Computed values

crystal & case & functional & remark & Cu 2p3/2 core-level binding energy (CLBE, Fermi-level reference, aligned to one measured peak) [eV] & Cu 2p3/2 binding energy shift relative to the substrate peak [eV] \\
\hline
adsorbate-free Cu (111) facet & surface Cu atom (bonded to 9 Cu, and to Cl of the adsorbate; 0.2 Å above the adsorbate-free surface's top heavy atom; one of 3 alike) beside intact adsorbed InCl3, 1.14 nm⁻² coverage & PBEsol ΔSCF on r²SCAN+rVV10 geometries & its lab check passed, but had no case like this; at best metastable, as a reacted form is lower & 932.45 & -0.36 \\